DFT results

Rh₁₂GaSb₁₁Se₁₂(101̄1) surface (P3, no. 143) / r²SCAN (remark: on the GaSb2Se3 side of (10−11), next to Rh) / H₂ dissociation barrier relative to the adsorbed molecule at the r2SCAN level 0.02 eV / energy of the H₂ dissociation transition state with the r2SCAN functional -0.73 eV / dissociative chemisorption energy of H₂ with fragments on neighbouring sites at the r²SCAN level -0.84 eV